Simulation summary

[PBEsol on HSE06 bands+SOC] AlBN2 (space group R3m): in-plane (ab) hole mobility at 300 K = 53.84 cm2/V·s, hole mobility μ_h along [001] at 300 K = 11.51 cm2/V·s, longitudinal hole mobility μ_h (along the stress, T = 300 K) = 11.51 cm2/V·s, mean hole mobility transverse to the applied stress at 300 K = 53.84 cm2/V·s
[PBEsol on HSE06 bands+SOC] 2H-WS2 (space group P63/mmc): in-plane (ab) hole mobility at 300 K = 997.5 cm2/V·s, hole mobility μ_h along [001] at 300 K = 602.1 cm2/V·s, longitudinal hole mobility μ_h (along the stress, T = 300 K) = 997.5 cm2/V·s, mean hole mobility transverse to the applied stress at 300 K = 799.8 cm2/V·s
[PBEsol on HSE06 bands+SOC] AlInPAs (space group P3m1): in-plane (ab) hole mobility at 300 K = 230.4 cm2/V·s, hole mobility μ_h along [001] at 300 K = 105.0 cm2/V·s, longitudinal hole mobility μ_h (along the stress, T = 300 K) = 230.4 cm2/V·s, mean hole mobility transverse to the applied stress at 300 K = 167.7 cm2/V·s
[PBEsol on HSE06 bands+SOC] InScN2 (space group R-3m) (remark: doubtful): in-plane (ab) hole mobility at 300 K = 209.3 cm2/V·s, hole mobility μ_h along [001] at 300 K = 73.08 cm2/V·s, μ_h (strain-plane average, 300 K) = 209.3 cm2/V·s, out-of-plane hole mobility at 300 K (normal to the strain plane) = 73.08 cm2/V·s
[PBEsol on HSE06 bands+SOC] WSSe (space group R3m): in-plane (ab) hole mobility at 300 K = 471.3 cm2/V·s, hole mobility μ_h along [001] at 300 K = 229.0 cm2/V·s, μ_h (strain-plane average, 300 K) = 471.3 cm2/V·s, out-of-plane hole mobility at 300 K (normal to the strain plane) = 229.0 cm2/V·s
[PBEsol on HSE06 bands+SOC] Si4C3Ge (space group I-42m) (remark: doubtful): in-plane (ab) hole mobility at 300 K = 224.9 cm2/V·s, hole mobility μ_h along [001] at 300 K = 149.3 cm2/V·s, longitudinal hole mobility μ_h (along the stress, T = 300 K) = 149.3 cm2/V·s, mean hole mobility transverse to the applied stress at 300 K = 224.9 cm2/V·s
[PBEsol on HSE06 bands+SOC] In2BP3 (space group I-4m2): in-plane (ab) hole mobility at 300 K = 276.3 cm2/V·s, hole mobility μ_h along [001] at 300 K = 278.4 cm2/V·s, μ_h (strain-plane average, 300 K) = 276.3 cm2/V·s, out-of-plane hole mobility at 300 K (normal to the strain plane) = 278.4 cm2/V·s
[PBEsol on HSE06 bands+SOC] B3N2P (space group I-4m2): in-plane (ab) hole mobility at 300 K = 214.2 cm2/V·s, hole mobility μ_h along [001] at 300 K = 86.75 cm2/V·s, longitudinal hole mobility μ_h (along the stress, T = 300 K) = 214.2 cm2/V·s, mean hole mobility transverse to the applied stress at 300 K = 150.5 cm2/V·s
[PBEsol on HSE06 bands+SOC] WZn3N4 (space group I-42m): in-plane (ab) hole mobility at 300 K = 30.38 cm2/V·s, hole mobility μ_h along [001] at 300 K = 20.73 cm2/V·s, μ_h (strain-plane average, 300 K) = 25.56 cm2/V·s, out-of-plane hole mobility at 300 K (normal to the strain plane) = 30.38 cm2/V·s
[PBEsol on HSE06 bands+SOC] beryllium hydride (BeH2) (space group I-42d): in-plane (ab) hole mobility at 300 K = 72.62 cm2/V·s, hole mobility μ_h along [001] at 300 K = 90.30 cm2/V·s, longitudinal hole mobility μ_h (along the stress, T = 300 K) = 72.62 cm2/V·s, mean hole mobility transverse to the applied stress at 300 K = 81.46 cm2/V·s
[PBEsol on HSE06 bands+SOC] GaAl2BP4 (space group P3m1): in-plane (ab) hole mobility at 300 K = 187.8 cm2/V·s, hole mobility μ_h along [001] at 300 K = 44.77 cm2/V·s, μ_h (strain-plane average, 300 K) = 187.8 cm2/V·s, out-of-plane hole mobility at 300 K (normal to the strain plane) = 44.77 cm2/V·s
[PBEsol on HSE06 bands+SOC] GaAlBP3 (space group P3m1): in-plane (ab) hole mobility at 300 K = 483.6 cm2/V·s, hole mobility μ_h along [001] at 300 K = 145.8 cm2/V·s, μ_h (strain-plane average, 300 K) = 483.6 cm2/V·s, out-of-plane hole mobility at 300 K (normal to the strain plane) = 145.8 cm2/V·s